Compound	Symmetry	Case	Theory	Remark	Result
Hf$_3$S$_3$Se$_2$Te	Cm	-	r2SCAN-L	doubtful: it includes the strain energy of another functional's geometry	energy of formation -1.54 eV/atom
AuRhFe$_2$	P4/mmm	neutral antisite Fe on the Rh sublattice, 32 atoms per supercell	PBEsol	-	mean outward shift of the defect site's first shell of neighbours -0.018 Å; largest shift of a host atom 0.027 Å
CuAuSn	I4/mmm	(100) surface, 4.1 Å film	r²SCAN	-	surface energy 0.88 J/m2
ZrSe2	P63mc	S substituting for Se (site 2 of 2), 1 in 16	r2SCAN+D3(BJ)	-	lattice constant a 3.785 Å; lattice constant c 12.46 Å; mean distance from the doped site to its 3 nearest neighbours 2.566 Å; change in volume per atom -0.612 %
Co$_2$IrW	Cmcm	-	PBEsol	-	energy of formation -0.23 eV/atom
Sn$_3$Ga$_3$Nb$_{10}$	P1	neutral Ga vacancy (next to 2 Ga and 8 Nb), 32-atom supercell, elemental reference states	r2SCAN+SOC	doubtful: it includes the strain energy of another functional's geometry	defect formation energy 3.31 eV
Cd$_2$Rb$_2$SSe$_2$(110) surface	C2/m	12.2-Å-thick slab	HSE06	-	calculated smallest direct gap 2.525 eV
La2Pt3AgGe4	C222	Zn substituting for Ge (site 3 of 3), 1 in 12	SOGGA	doubtful: it includes the strain energy of another functional's geometry	substitution energy 0.98 eV
MoTi$_2$Mg	P4/mmm	-	r²SCAN	-	density of states within about 0.2 eV of the Fermi level 0.958 states/eV per atom; mean Fermi velocity 2.693 10⁵ m/s
CaMg3Al8	P3m1	neutral Al vacancy (site 4 of 4), 36-atom cell	PBEsol+D3(BJ)	-	density of states within about 0.4 eV of the Fermi level 0.446 states/eV per atom
In$_6$Au$_{12}$Pd	R$\bar{3}$	-	PBEsol	-	density of states within about 0.4 eV of the Fermi level 0.287 states/eV per atom
ordered W$_{0.25}$Mo$_{0.75}$S$_2$	P$\bar{6}$m2	neutral S vacancy (site 4 of 4), 48-atom supercell, elemental reference states	HSE06+D3(BJ)	doubtful: it includes the strain energy of another functional's geometry	defect formation energy 3.86 eV